formula & case & functional & remark & result \\
\hline
short-circuited capacitor of tetragonal P42/nmc HfO2(100) with Ta-terminated TaN(111) electrodes & 8 cation planes thick, clamped to the polar phase's lattice, pseudocubic indices, fourfold axis in the plane along the polar phase's long axis, rock-salt TaN strained to fit the film, abrupt single-domain model, planes counted from an interface, mean of both sides & r2SCAN+rVV10 & not checked against measurements; an electrode reconstructed & average Bader charge of the cations in cation plane 1 2.10 e; average Bader charge of the cations in cation plane 2 2.65 e; average Bader charge of the cations in cation plane 3 2.66 e; average Bader charge of the cations in cation plane 4 2.66 e \\
shorted capacitor of polar (Pca21) ZrO2 (001) on Ti-ended TiN(111) and under Mo(110) & 8 cation planes thick, rock-salt TiN and bcc Mo strained to fit the film, abrupt single-domain model, polarization counted from cubic fluorite, polarized away from the top interface, planes counted from the interface that the polarization points away from & r2SCAN+rVV10 & not checked against measurements & average Bader charge of the cations in cation plane 1 2.42 e; average Bader charge of the cations in cation plane 2 2.68 e; average Bader charge of the cations in cation plane 3 2.68 e; average Bader charge of the cations in cation plane 4 2.68 e; average Bader charge of the cations in cation plane 5 2.68 e; average Bader charge of the cations in cation plane 6 2.68 e \\
a shorted capacitor of polar (Pca21) Hf0.5Zr0.5O2 (001) between N-ended TiN(111) electrodes & 8 cation planes thick, ordered alloy, rock-salt TiN strained to fit the film, abrupt single-domain model, polarization counted from cubic fluorite, with 1/2 O added for each outermost cation at its top interface, polarized toward the top interface, planes counted from the interface that the polarization points away from & r2SCAN+rVV10 & not checked against measurements; an electrode reconstructed & average Bader charge of the cations in cation plane 1 2.62 e; average Bader charge of the cations in cation plane 2 2.67 e; average Bader charge of the cations in cation plane 3 2.67 e; average Bader charge of the cations in cation plane 4 2.67 e; average Bader charge of the cations in cation plane 5 2.67 e; average Bader charge of the cations in cation plane 6 2.67 e \\
shorted capacitor of wurtzite Al0.67Sc0.33N (0001) on Mo(110) and under Ti-ended TiN(111) & 8 cation planes thick, ordered alloy with zigzag chains of the rarer cation, bcc Mo and rock-salt TiN strained to fit the film, abrupt single-domain model, polarized toward the top interface, planes counted from the interface that the polarization points away from & r2SCAN+rVV10 & not checked against measurements; the top electrode is strained by up to 5.6% & average Bader charge of the cations in cation plane 1 2.18 e; average Bader charge of the cations in cation plane 2 2.23 e; average Bader charge of the cations in cation plane 3 2.23 e; average Bader charge of the cations in cation plane 4 2.22 e; average Bader charge of the cations in cation plane 5 2.22 e; average Bader charge of the cations in cation plane 6 2.22 e \\
tetragonal (P4mm) BaTiO3(001) sandwiched between short-circuited Pt(001) electrodes & N = 17 cation planes, TiO2-terminated, fcc Pt with the film's in-plane lattice constant, sharp-interface single-domain model, Hf on all terminal cation sites of the top interface, upward polarization, plane numbering starting at the bottom interface & r2SCAN+rVV10 & not checked against measurements & average Bader charge of the cations in cation plane 1 2.18 e; average Bader charge of the cations in cation plane 2 1.57 e; average Bader charge of the cations in cation plane 3 2.28 e; average Bader charge of the cations in cation plane 4 1.56 e; average Bader charge of the cations in cation plane 5 2.29 e; average Bader charge of the cations in cation plane 6 1.56 e \\
short-circuited capacitor of tetragonal P4mm PbTiO3(001) with Ru-terminated RuAl(001) electrodes & 16 cation planes thick, ending in TiO2 below and PbO above, CsCl-type RuAl strained to fit the film, abrupt single-domain model, polarized away from the top interface, planes counted from the interface that the polarization points away from & r2SCAN+rVV10 & not checked against measurements; the electrode is strained by up to 8.0% & average Bader charge of the cations in cation plane 1 1.32 e; average Bader charge of the cations in cation plane 2 2.28 e; average Bader charge of the cations in cation plane 3 1.43 e; average Bader charge of the cations in cation plane 4 2.29 e; average Bader charge of the cations in cation plane 5 1.43 e; average Bader charge of the cations in cation plane 6 2.29 e \\
tetragonal (P4mm) PbZr0.5Ti0.5O3(001) sandwiched between short-circuited Ni(001) electrodes & 16 cation planes thick, ending in (Zr,Ti)O2 below and PbO above, ordered alloy, fcc Ni strained to fit the film, single domain, polarized toward the top interface, planes counted from the interface that the polarization points away from & r2SCAN+rVV10 & not checked against measurements & average Bader charge of the cations in cation plane 1 2.37 e; average Bader charge of the cations in cation plane 2 1.41 e; average Bader charge of the cations in cation plane 3 2.46 e; average Bader charge of the cations in cation plane 4 1.40 e; average Bader charge of the cations in cation plane 5 2.46 e; average Bader charge of the cations in cation plane 6 1.40 e \\